{"formula": "Cr3Ir4MoO20", "sg": "P1", "case": "pair: Cr Mo", "xc": "a learned potential, in random cells that it relaxed and DFT didn't", "ordering energy from a machine-learning potential, with cells relaxed by the potential rather than by DFT [meV atom⁻¹]": 1}